DFT results

r²SCAN+rVV10//rev-vdW-DF2 predicts that the reaction HCOOH* + F* → HCOO* + HF* on Rh(111) (remark: the same calculation in rev-vdW-DF2 missed its lab check; a lower minimum lies just before the saddle; the slab's lower magnetic state isn't used; the top lies below the separated reactants or products) has an E$_{act}$ vs. separately adsorbed reactants of -0.22 eV.